First-principles data

Calculations on monoclinic intermetallic Ag6Au2Ga (space group C2/m) with r²SCAN yield a 450 nm reflectance of 69 %, a 550 nm reflectance of 75 %, a 633 nm reflectance of 80 % and a 650 nm reflectance of 81 %.
Calculations on orthorhombic C14H8N2O8 (space group Aea2) with r2SCAN+rVV10 yield a C 2p orbital occupancy per atom of 2.5, a DOS-weighted average of E − E_VBM over occupied C 2p states of -5.08 eV, a H 1s orbital occupancy per atom of 0.6, a DOS-weighted average of E − E_VBM over occupied H 1s states of -6.51 eV, an O 2p orbital occupancy per atom of 4.7 and a DOS-weighted average of E − E_VBM over occupied O 2p states of -3.60 eV.
With r²SCAN, we obtain for tetragonal intermetallic V2WFe (space group P4/mmm) an average volume per atom of 13.6 A^3/atom.
Calculations on rhombohedral calcium platinum hydride CaPtH6 (space group R-3m) with r²SCAN yield a valence-band separation Ev1 − Ev2 of 0.00 eV.
With r2SCAN+rVV10 shifted to the HSE06 gap, we obtain for tetragonal cesium chloride CsCl2 (space group I4/mmm) a computed absorption onset energy minus bandgap of 0.01 eV, a photon energy hν at the 10 per micron onset of direct absorption of 3.23 eV, a direct contribution to the absorption coefficient at 589 nm of 0.00 per μm and a theoretical maximum power conversion efficiency of a 0.5 μm thick solar cell from direct absorption of 2.7 %.
With r²SCAN, we obtain for MoRh5Ga4 (space group P4/mmm) a Mo 4d orbital occupancy per atom of 5.1, a Mo 4d-band center vs. EF (occupied states) of -2.82 eV, a Rh 4d orbital occupancy per atom of 8.4, a Rh 4d-band center vs. EF (occupied states) of -3.13 eV, a Ga 4s orbital occupancy per atom of 1.0 and a Ga 4s-band center vs. EF (occupied states) of -8.17 eV.
Calculations on triclinic cesium yttrium copper bromide CsYCuBr6 (space group P1) with r2SCAN+rVV10 yield a hole effective mass at 11 degrees from the crystallographic c direction of 2.9 m0, a hole eff. mass (7° from [1−10]) of 3.9 m0 and a hole eff. mass (19° from [110]) of 8.2 m0.
With r²SCAN, we obtain for Gd3Mg3InGa2 (space group P-62m) a Gd 5d orbital occupancy per atom of 2.2, a Gd 5d-band center vs. EF (occupied states) of -1.88 eV, a Gd 4f orbital occupancy per atom of 7.0, a Gd 4f-band center vs. EF (occupied states) of -5.73 eV, an In 5s orbital occupancy per atom of 1.4 and an In 5s-band center vs. EF (occupied states) of -6.21 eV.
With r²SCAN, we obtain for cubic intermetallic Mg4Pt7Ga6 (space group Im-3m) a G-modulus of 48.8 GPa, a modulus of elasticity of 131 GPa, a Poisson's ratio of 0.35, a density of 11.4 g cm⁻³, a B of 143 GPa and an elastic anisotropy index Aᵁ of 0.05.
With r2SCAN+U, we obtain for monoclinic Ca1 La1 Mn1 Nb1 O6 (space group Pc) a density of states effective mass for electrons of 22 m0, a conduction band effective density of states Nc at 300 K of 2.6e+21 per cm³, an energy of the next same-spin conduction band above the lowest conduction band of 0.00 eV, an effective mass of holes of 14 m0, a mh* (DOS) of 14 m0 and an effective density of states at the valence band edge at 300 K of 1.4e+21 per cm³.
With r²SCAN, we obtain for tetragonal intermetallic Ti2ReHg (space group P4/mmm) a Ti–Re nearest-neighbor distance of 2.67 Å and a Ti–Hg nearest-neighbor distance of 2.92 Å.
Calculations on orthorhombic rhodium boride Rh2B (space group Pnma) with r²SCAN (remark: metallic, and in good metals electrons carry most of the heat) yield an electronic contribution to the thermal conductivity at 300 K (Wiedemann–Franz law) of 12 W m-1 K-1, a Pugh's ductility index (B/G) of 4.00, a longitudinal elastic wave velocity (vl) of 5.40 km s⁻¹, a transverse acoustic velocity of 2.34 km s⁻¹, a mean acoustic wave velocity of 2.64 km s⁻¹, a characteristic Debye temperature Θ of 349 K and a κ_min of 1.1 W m-1 K-1.